We ran r2SCAN+rVV10 on a free-standing (0001)-cut membrane of corundum-structured Ga2O3 (R-3c) comprising 6 cationic layers (planes indexed using lattice constants 5.0, 5.0, 13.4 Å, after adsorption of 2 H2O on each face of the 22 Å² cell) (remark: not checked against measurements) and found that its surface stress σs parallel to the 4.99 Å side of the cell (+ tensile, − compressive) is -1.59 N/m, its surface stress ⊥ 4.99 Å cell edge (+ tensile, − compressive) is -1.31 N/m and its magnitude of the shear component of the surface stress along the 4.99 Å axis is 1.41 N/m.